Task: estimate the r²SCAN result for TaRh₂(001) [Cmcm] (5.8 Å thin film).
Answer: work function 4.71 eV

Task: estimate the HSE06 result for Ca₂Au₂Zn(100) [P4/mbm] (7.3 Å thin film).
Answer: work function 2.73 eV

Q: What does r²SCAN+SOC give for SrRhGa₃(100) [I4mm] (13.0 Å thin film) (remark: doubtful: the cell's symmetry or starting geometry may have kept it from a lower structure)?
A: The work function is 3.56 eV.

Task: estimate the optB88-vdW result for Hf₂Ti₂N₃(001) [C2/m] (5.1 Å thin film).
Answer: work function 3.24 eV

Task: estimate the rVV10 result for a sheet of TaMo₃S₄Se₄ [Pm] (2-layer slab) (remark: doubtful).
Answer: work function 5.52 eV

Task: estimate the r²SCAN+D3(BJ)-ATM result for the (100) surface of BaRhGe3 [I4mm] (4.5 Å film).
Answer: work function 3.47 eV

Q: What does vdW-DF-cx give for NbRu₃Ge₂(101) [P4/mmm] (11.4 Å thin film)?
A: The work function is 4.65 eV.

Q: What does optB86b-vdW give for CuAu-type LiBi(110) (16.5 Å thin film)?
A: The work function is 3.95 eV.

Task: estimate the optB88-vdW result for a (10-10) film of YRhZn (thickness ≈ 12 Å, indices referred to the ordered cell, Pd substituted for the outermost Rh).
Answer: work function 3.39 eV

Q: What does r²SCAN give for a (100) film of V2Al3 (about 9 Å thick ({310} on the underlying cubic axes), with In for the outermost Al)?
A: The work function is 4.10 eV.

Task: estimate the HSE06 result for MgZr(101) [P4/nmm] (8.7 Å thin film).
Answer: work function 3.48 eV

Task: estimate the LDA result for ordered Hf₀.₅Zr₀.₂₅Ti₀.₂₅N(010) [C2/m] (6.3 Å thin film).
Answer: work function 3.03 eV

Task: estimate the r²SCAN result for the point defect Hf_Te⁰ in a sheet of Hf₂SiAsTe₂ (calculated in a cell of 54 atoms) (remark: doubtful).
Answer: work function 4.14 eV

Q: What does HSE06 give for TiNbCAs(112̄0) [P3̄m1] (8.1 Å thin film)?
A: The work function is 4.22 eV.

Task: estimate the r²SCAN+SOC result for PdPt₂Sb₂(101̄1) [R3̄m] (10.3 Å thin film).
Answer: work function 4.82 eV

Task: estimate the r²SCAN result for a (11-20) film of ScAuIn (thickness of about 9 Å, with substitution of the outermost In by Mg).
Answer: work function 4.18 eV

Q: What does PBEsol give for the (0001) surface of NpPd3 [P63/mmc] (7.1 Å film)?
A: The work function is 4.04 eV.

Task: estimate the HISS result for a (10-10) film of Nb₂CoAl₃ (thickness ≈ 13 Å, indices referred to the ordered cell, Ru substituted for the outermost Al).
Answer: work function 4.36 eV

Task: estimate the N12 result for GaAl₂AsSb₂(010) [Cm] (6.4 Å thin film).
Answer: work function 4.72 eV

Q: What does LDA give for MgLaPdSi₂(100) [I4̄m2] (8.3 Å thin film)?
A: The work function is 3.86 eV.

Task: estimate the rev-vdW-DF2 result for MgPt₈(110) [I4/mmm] (11.7 Å thin film).
Answer: work function 5.77 eV

Task: estimate the HSE06 result for Al₄Si(001) [I4/m] (14.1 Å thin film).
Answer: work function 4.24 eV

Task: estimate the AM05 result for W₂MoCo₃(110) [Pmm2] (6.4 Å thin film).
Answer: work function 4.52 eV

Task: estimate the vdW-DF-cx result for Ti₂Au(001) [I4/mmm] (16.7 Å thin film).
Answer: work function 4.18 eV